crystal; symmetry; functional; calculated bandgap difference (lowest direct − fundamental, DD-RSH-CAM) [eV]
orthorhombic Zn2CdMg2Se5; Imm2; DD-RSH-CAM with spin-orbit coupling; 0.00
MgZn2S3; Cmc21; DD-RSH-CAM with spin-orbit coupling; 0.00
AgGa5Se8; P-42m; DD-RSH-CAM with spin-orbit coupling; 0.17
monoclinic YSbO4; P21/c; DD-RSH-CAM with spin-orbit coupling; 0.11
rhombohedral aluminum selenate; R-3; DD-RSH-CAM with spin-orbit coupling; 0.00
tetragonal BeCu2SiTe4; I-4; DD-RSH-CAM with spin-orbit coupling; 0.40
monoclinic Ti3Ca2O8; C2/m; DD-RSH-CAM; 0.21
monoclinic YSbSe3; P21/m; DD-RSH-CAM with spin-orbit coupling; 0.43